Computed values

| compound | space group | system | functional | remark | result |
|---|---|---|---|---|---|
| Nb4ZnAlC2 | P-6m2 | V_Nb[0] defect (site 1 of 2), 32-atom cell | DFT (LDA) | - | density of states within about 0.4 eV of the Fermi energy 0.445 states/eV per atom |
| YRh3Sn2 | P6mm | - | r²SCAN+SOC | - | density of states within about 0.4 eV of the Fermi energy 0.315 states/eV per atom |
| Y8IrZn2 | P-1 | V_Zn[0] defect, 33-atom cell | r²SCAN+D3(BJ)-ATM | - | density of states within about 0.4 eV of the Fermi energy 0.832 states/eV per atom |
| Rh6SnSb | Fm-3m | As_Sn defect, 1 in 4 | DFT-PBEsol | - | density of states within about 0.4 eV of the Fermi energy 0.915 states/eV per atom |
| Ga2NAs | Pm | P_N defect (site 3 of 3), 1 in 6 | DFT (r2SCAN) | - | density of states within about 0.4 eV of the Fermi energy 0.069 states/eV per atom |
| marcasite-type ruthenium dinitride | - | Cd_Ru defect, 1 in 8 | HSE12 | - | density of states within about 0.4 eV of the Fermi energy 0.124 states/eV per atom |
| GdY3C8 | Immm | - | DFT-PBEsol | - | density of states within about 0.4 eV of the Fermi energy 0.289 states/eV per atom; electron spin polarization in an energy window around EF -12.04 %; highest spin magnetic moment among all atomic sites 6.739 Bohr magnetons; E_mix (ref. YC2 and GdC2, both I4/mmm) -0.040 meV/atom |
| B2 TiRu | - | Cu_Ti defect, 25% Cu | DFT-PBEsol | - | density of states within about 0.4 eV of the Fermi energy 0.690 states/eV per atom |
| LiNb4O6 | Pmmm | Li_Nb[0] defect (site 3 of 3), 33-atom cell | DFT (r2SCAN) | doubtful: the average over energy may be far from the value at the Fermi level itself, and can even change the other way | density of states within about 0.4 eV of the Fermi energy 0.184 states/eV per atom |
| PtCu3Zn4 | Pmma | C_i[0] defect, 32-atom cell | optB88-vdW | - | density of states within about 0.4 eV of the Fermi energy 0.272 states/eV per atom |
| Cu11Sb3 | Pm | V_Sb[0] defect (site 2 of 3), 28-atom cell | DFT-PBEsol | - | density of states within about 0.4 eV of the Fermi energy 0.309 states/eV per atom |
| SrCuTeO6 | P312 | Li_i[0] defect, 27-atom cell | DFT (r2SCAN) | - | density of states within about 0.4 eV of the Fermi energy 0.198 states/eV per atom; electron spin polarization in an energy window around EF 96.66 %; total spin magnetic moment of the cell 4 Bohr magnetons; highest spin magnetic moment among all atomic sites 0.691 Bohr magnetons |